Computed values

With r2SCAN molecular dynamics, we obtain for one impact of a neutral 25 eV Ar atom on fluorinated monoclinic HfO2(-111), with 18.3 F per nm² (incident at 30° from the normal, on a line that passes 1.02 Å from F 1.2 Å above the top and 1.97 Å from F 1.0 Å above the top, slab at 0 K, depths below the host's highest atom, negative above it) (remark: the total energy wasn't well conserved; one trajectory, not a mean) a PE gain (t = 33.1 fs) of 5.69 eV, a PE gain (t = 43.4 fs) of 11.05 eV, a PE gain (t = 79.5 fs) of 9.41 eV, a PE gain (t = 95.4 fs) of 11.88 eV, a PE gain (t = 112 fs) of 14.57 eV and a PE gain (t = 145.5 fs) of 12.29 eV.

With DFT (PBEsol), we obtain for diffusion of interstitial S in gallium(III) arsenide (GaAs) (path: the lowest for long-range travel, charge 0) (remark: the same calculation in r2SCAN missed its lab check) a volume of migration, defined as +∂Em/∂p of 3.6 Å^3, a strain derivative of the migration barrier for biaxial strain in the (001) plane (tensile positive), minimum over orientations of -39 meV/%, a dE_m/dε for in-plane biaxial strain, (001) plane (ε > 0 in tension, max. over orientations) of 27 meV/%, a lower limit over orientations of the slope of hopping barrier versus tensile strain, uniaxial loading along [110] of -37 meV/% and an upper limit over orientations of the slope of hopping barrier versus tensile strain, uniaxial loading along [110] of 64 meV/%.

With RPBE on r2SCAN geometries, we obtain for Pt replacing Ir in orthorhombic iridium monosilicide (IrSi) (#62) (chemical potentials bounded by the elemental phases or spontaneous vacancy formation, competing compounds not considered) (remark: not checked against measurements) a solution energy of Pt under Ir-rich conditions, relative to bulk Pt of -0.29 eV and a solution energy of Pt under Si-rich conditions, relative to bulk Pt of -1.61 eV.

Calculations on the band of the C-C stretch of CH3 bonded to C (mixed with the rock of CH3 bonded to C; the higher in wavenumber of 2 such; one mode per cell) at the reacting site after the step N-H* + Hf(NEtMe)4 → N-Hf(NEtMe)3* + HNEtMe on dimerized Si(100)-(2×1) slab with one Si–NH2 and one Si–H bond per dimer (all Si–NH2 on the same side of the row) (1.2 nm² supercell) with r2SCAN+rVV10 (remark: not checked against measurements; the product may have lower forms) yield a per-cell infrared absorption intensity for light polarized normal to the surface of 4.2 km/mol.

With r2SCAN meta-GGA, we obtain for a free-standing 0.62 nm thick (110) film of cubic cobalt monosilicide (CoSi) (#198) (12 atomic layers, Si-terminated on both faces and cut 0.58 Å above the next Co/Si layer, with an ordered H adlayer of 3.7 atoms/nm² on the top face) (remark: not checked against measurements; magnetic here, unlike the bulk, perhaps spuriously) a hydrogen adsorption energy ΔE_ads per adatom (referenced to ½ H2, negative if favorable, without zero-point correction) of -0.18 eV.

Calculations on the band of the rock of CH3 bonded to C (mixed with the twist of CH2 bonded to C and S; the higher in wavenumber of 2 such; one mode per cell) at the reacting site after the step EtSH → SEt* + H* (EtSH dissociates at a bond to H) on W(110) (clean) (1.1 nm² supercell) with rev-vdW-DF2 (remark: not checked against measurements; the product may have lower forms) yield a per-cell infrared absorption intensity for light polarized normal to the surface of 0.6 km/mol.

Calculations on a V_Si-3H complex near the Si4O5N2/Si(001) interface (1.0 angstroms inside the silicon from interface 1) with HSE06 hybrid DFT (remark: one site in one model; this method missed its lab check) yield a Fermi-contact term A_iso for Si-29, atom of highest spin density, q = +2 of -213.6 MHz.

With r2SCAN+rVV10, we obtain for the reaction Zn-O + HCl → Zn-Cl + H-O of one molecule with one Zn-O bond in vitreous InGaZnO4 (at one 2.05 Å bond picked for a low transition state, with the attacked Zn bonded to 4 O, and the leaving O to 2 Ga and 2 Zn at angles of 99°, 113° and 126° to the bond, before the molecule comes) (remark: a learned potential made the glass) a Bader charge on the attacked Zn atom of 1.31 e and a Bader charge q(O) of the leaving atom of -1.29 e.